Q: What does GGA-PBEsol give for the band of the rock of NH2 bonded to Si (mixed with the bend of NH bonded to two Si; the lower in wavenumber of 2 such; one mode per cell) at the reacting site before the step N-MoF5* + N2H4 → N-MoF4(NHNH2)* + HF (earlier: MoF6 binds at N-H and loses F as HF; one surface proton had also moved) on β-phase Si₃N₄ (0001) surface with areal densities of 6.0 NH₂/nm² and 6.0 NH/nm² (1.5 nm² surface cell) (remark: such values missed their lab check in r2SCAN+rVV10)?
A: The harm. freq. is 782 cm⁻¹.

Q: What does GGA-PBEsol give for the band of the bend of OH bonded to Si (mixed with the Si-O stretch of OH bonded to Si; the lower in wavenumber of 2 such; one mode per cell) at the reacting site after the step O-HfCl3* + H2O2 → O-HfCl2(OOH)* + HCl (earlier: HfCl4 binds at O-H and loses Cl as HCl) on (101) surface of α-cristobalite SiO₂ with 4.9 Q³ silanols/nm² (1.6 nm² surface cell) (remark: such values missed their lab check in r2SCAN+rVV10; the product may have lower forms)?
A: The harm. freq. is 869 cm⁻¹.

Task: estimate the r²SCAN result for a pair made of Ga on the Al site and H in an interstitial position (Ga_{Al}–Hᵢ) in theta-Al₂O₃ (space group C2/m, #12) (charge +1, C1 symmetry, local vibrational mode: the 2nd highest of 3, a bend or wag of H across its bonds to O and O).
Answer: harm. freq. 1432 cm⁻¹, harmonic mode frequency ω (100-site supercell, Brillouin zone sampled at one point) 1437 cm⁻¹ and harmonic vibrational frequency of the deuterated defect (H → D) 1039 cm⁻¹

Task: estimate the r²SCAN+rVV10 result for the band of the bend of IrH bonded to 9 Ir (mixed with the skeletal bend at CH bonded to two C and Ir; the lower in wavenumber of 2 such; one mode per cell) at the reacting site before the step C5H5* + H* → CpH (earlier: CpH dissociates at a bond to H) on clean Ir(111) (1.0 nm² surface cell) (remark: such values missed their lab check in r2SCAN+rVV10).
Answer: harm. freq. 402 cm⁻¹ and harmonic wavenumber with deuterium substituted for hydrogen 286 cm⁻¹

Task: estimate the r²SCAN+rVV10 result for the band of the Hf-O stretch of O bonded to Hf and two Zn (mixed with the symmetric Zn-O stretch of O bonded to Hf and two Zn; one mode per cell) at the reacting site before the step O-HfCl3* + H2O → O-HfCl2(OH)* + HCl (earlier: HfCl4 binds at O-H and loses Cl as HCl) on amorphous InGaZnO₄ with a surface OH density of 6.9 nm⁻² (1.2 nm² surface cell) (remark: such values missed their lab check in r2SCAN+rVV10; one small patch, and a learned potential made the glass; other bonds also changed, which the equation doesn't show).
Answer: harm. freq. 712 cm⁻¹ and harmonic wavenumber with deuterium substituted for hydrogen 707 cm⁻¹

Task: estimate the r²SCAN result for a pair made of B on the Ga site and Fe on the Ga site (B_{Ga}–Fe_{Ga}) in GaN (charge 0, C1 symmetry, local vibrational mode: the highest of 7) (remark: may lie within the host's longitudinal optical band).
Answer: harm. freq. 760 cm⁻¹ and harmonic LVM frequency for ¹⁰B instead of ¹¹B at the defect B site 775 cm⁻¹

Task: estimate the r²SCAN result for Si on Hf's site next to interstitial O in HfZrO4 (space group Pc) (polar orthorhombic phase, Hf and Zr in alternate (001) planes, charge -2, at a 3-fold site of O, C1 symmetry, local vibrational mode: the 2nd highest of 3 found about its light atoms, mainly a stretch of O-Si) (remark: its lab check passed, but had no case like this; may lie within the host's longitudinal optical band).
Answer: harm. freq. 829 cm⁻¹, harmonic wavenumber after ¹⁶O → ¹⁸O isotopic substitution of the defect's oxygen 826 cm⁻¹, harmonic frequency with the defect's ²⁸Si replaced by ³⁰Si 822 cm⁻¹ and harmonic wavenumber after ¹⁶O → ¹⁸O isotopic substitution of one oxygen atom 1.67 Å from the defect's silicon 816 cm⁻¹

Q: What does r²SCAN give for a pair made of Cl on the O site and H in an interstitial position (Cl_{O}–Hᵢ) in baddeleyite (ZrO₂) (charge -1, at a 3-fold site of O, C1 symmetry, local vibrational mode: the 2nd highest of 3)?
A: The harm. freq. is 1141 cm⁻¹, the harmonic mode frequency ω (72-site supercell, Brillouin zone sampled at one point) is 1162 cm⁻¹ and the harmonic vibrational frequency of the deuterated defect (H → D) is 826 cm⁻¹.

Task: estimate the GGA-PBEsol result for the band of the rock of CH3 bonded to N (the 2nd highest in wavenumber of 3 such; one mode per cell) at the reacting site after the step SiMe3(NMe2) → SiMe3* + NMe2* on bare β-Ga2O3(010) (1.4 nm² cell) (remark: such values missed their lab check in r2SCAN+rVV10; the product may have lower forms).
Answer: harm. freq. 1142 cm⁻¹

Task: estimate the RPBE at r²SCAN's lattice result for interstitial H in cubic Sc2O3 (space group Ia-3) (charge -1, C3 symmetry, local vibrational mode: the highest of 2, 2-fold degenerate).
Answer: harmonic mode frequency ω (80-site supercell, Brillouin zone sampled at one point) 1245 cm⁻¹

Task: estimate the r²SCAN+rVV10 result for the band of the rock of CH3 bonded to N (the 3rd highest in wavenumber of 4 such; one mode per cell) at the reacting site after the step SiMe3(NMe2) → SiMe3* + NMe2* on clean Cu(110) (1.1 nm² surface cell) (remark: such values missed their lab check in r2SCAN+rVV10; the product may have lower forms).
Answer: harm. freq. 1095 cm⁻¹ and harmonic wavenumber with deuterium substituted for hydrogen 835 cm⁻¹

Task: estimate the rev-vdW-DF2 result for the band of the rock of CH3 bonded to Si (2 modes per cell) at the reacting site after the step SiH3CH3(g) → SiH3* + CH3* (at two bonded surface atoms (bare Si and bare Si)) on otherwise H-passivated (110) surface of Si (1.3 nm² surface cell) (remark: the product may have lower forms).
Answer: harmonic freq. (intensity-weighted avg.) 763 cm⁻¹